First-principles data

1. OsAl (Pm-3m), iodine trapped by the aluminum vacancy, I adjacent to 8 Os and 6 Al, including the cost of creating the vacancy, HI as I source with H2 as by-product, elemental reservoir for the removed Al: r2SCAN+rVV10 on rescaled r2SCAN geometries (remark: not checked against measurements) dissolution energy neglecting zero-point vibrations 4.62 eV, ZPE-corrected solution energy (ZPE from r2SCAN) 4.65 eV
2. amorphous In-Zn oxide (In:Zn = 2:1), Zn atom (bonded to 4 O; 3.29 Å from the defect) at interstitial H (charge +1; as a hydroxyl; nearest metals In at 2.6 Å, In at 2.7 Å, In at 3.0 Å, In at 3.1 Å and In at 3.1 Å): r²SCAN (remark: such values missed their lab check; a learned potential made the glass; includes a lasting rearrangement of the glass) ⁶⁷Zn quadrupolar coupling constant C_Q -32.3 MHz, quadrupolar asymmetry parameter η_Q 0.67